DFT results

Q: What does sX-LDA give for C40 chromium disilicide?
A: The calculated widest gap near the Fermi level is 1.603 eV and the calculated gap between filled and empty levels is 1.603 eV.
Measurements on it find a band gap of 0.3 eV (approximate).

Task: estimate the HISS result for Rb_Na (site 1 of 2) in KNa2SbCl6 (No. 146) (1-in-8 replacement).
Answer: calculated widest gap near the Fermi level 4.930 eV and calculated gap between filled and empty levels 4.930 eV

Task: estimate the rev-vdW-DF2 result for a two-dimensional (2D) nanosheet of tin(II) bromide (No. 164) (2-layer-thick film).
Answer: cleavage energy 0.19 J/m2

Q: What does HSE06 hybrid DFT give for the Li2YO6I (11-20) surface (No. 148) (5.1 Å slab)?
A: The surface energy is 1.29 J/m2.

Q: What does rev-vdW-DF2 give for TlCdFBr2 (No. 11)?
A: The volume is 27.5 Å³/atom.

Q: What does r2SCAN meta-GGA give for MnAu4Al2 (No. 139) (remark: doubtful: it relaxed to a cell whose proportions differ from the given one's by over 8%)?
A: The density of states within about 0.4 eV of the Fermi level is 0.335 states/eV per atom and the largest spin moment on one atom is 4.042 μB.

Task: estimate the BEEF-vdW result for Vac_Te⁰ (site 3 of 4) in NbW3Se4Te4 (No. 156) (36-atom supercell).
Answer: density of states within about 0.4 eV of the Fermi level 0.203 states/eV per atom

Task: estimate the HSE03 result for the (101) surface of Hf4ZnGa (P4/mcc) (6.1 Å film) (remark: doubtful: it includes the strain energy of another functional's geometry).
Answer: surface energy 1.86 J/m2

Q: What does r2SCAN+D3(BJ) give for the SrIrZn2 (10-10) surface (No. 194) (3.7 Å slab)?
A: The calculated band gap is 0.00 eV.

Task: estimate the r2SCAN meta-GGA result for the Ta3NbV (100) surface (No. 12) (13.2 Å slab).
Answer: mean distance to the nearest neighbour 2.695 Å, distance between the film's outermost nuclei 11.90 Å and shortest distance between two atoms 2.594 Å

Task: estimate the EAM (force field) result for Mg8NiPd5Cu2 (P2/m) (remark: doubtful: this method may have relaxed the cell to another structure than the given one).
Answer: energy of mixing from Mg4Pd3Cu and Mg4Ni3Cu in the R-3m structure 2.387 meV/atom

Q: What does r2SCAN meta-GGA give for the Y3Pt2Ni (110) surface (No. 123) (12.1 Å slab)?
A: The mean distance to the nearest neighbour is 2.854 Å, the distance between the film's outermost nuclei is 9.926 Å and the shortest distance between two atoms is 2.681 Å.